DFT results

| formula | space group | theory | result |
|---|---|---|---|
| BaMnGaF7 | C2/c | r2SCAN+U | quadrupole coupling size (Ga) 9.77 MHz; highest NQR line (Ga) 5.08 MHz |
| C9H11BBrF4FeO2Sb | P-1 | r2SCAN+rVV10 | energy above hull 154 meV/atom; cohesive energy 4.72 eV/atom; density 2.42 g/cm³; formation energy with spin-orbit coupling -0.720 eV/atom |